Simulation summary

At the B3LYP-D4/C-PCM level, the aqueous cleavage of the Si-O bond of Si(OSi(OH)3)F2-OSi(OH)3 (a cluster model of SiO2) by acid hydrolysis with H3O⁺ (3 further explicit waters, etchant at 1 mol/L, associative path) (remark: this method missed its lab check; probably too high, as the hydronium must stay beside the bond) shows a free energy difference at 25 °C between the two points that fix the ωB97M-V barrier (upper minus lower) of 76.1 kJ/mol.

At the B3LYP-D4/C-PCM level, the reaction of the F⁻ anion with Ge(OH)3–OGe(OH)3 (model compound for GeO2) that cleaves the Ge–O linkage in water (6 further explicit waters, etchant at 1 mol/L, associative path) (remark: this method missed its lab check) shows a free energy difference at 25 °C between the two points that fix the ωB97M-V barrier (upper minus lower) of 45.6 kJ/mol.

At the B3LYP-D4/C-PCM level, the aqueous oxidation of the Si-Si bond of Si(OH)-Si at a corner of a ten-atom cage cut from silicon and capped with H, as on a (111) face (a cluster model of silicon) by peracetic acid with HF (3 further explicit waters, etchant at 1 mol/L, its parts already together, multistep oxidation) (remark: this method missed its lab check) shows a free energy difference at 25 °C between the two points that fix the ωB97M-V barrier (upper minus lower) of 81.1 kJ/mol.

According to B3LYP-D4/C-PCM, the aqueous cleavage of the Si-Ge bond of SiH-Ge at a corner of a ten-atom cage cut from silicon and capped with H, as on a (111) face, with Si elsewhere (a cluster model of SiGe) by HF (3 further explicit waters, etchant at 1 mol/L, associative path) (remark: this method missed its lab check; rough, as its top isn't a saddle; ωB97M-V's barriers for Ge and SiGe are far above those from measured etch rates) has a free energy difference at 25 °C between the two points that fix the ωB97M-V barrier (upper minus lower) of 133.4 kJ/mol.